DFT results

Calculations on P substituting for S in a sheet of In6TeSe3S2 (1 in 6) with HSE06@PBE yield a computed largest gap near E_F of 1.299 eV, a computed ε(lowest unoccupied) − ε(highest occupied) of 0.710 eV, a total magnetic moment per cell of 1 μB and a maximum local spin moment of 0.180 μB.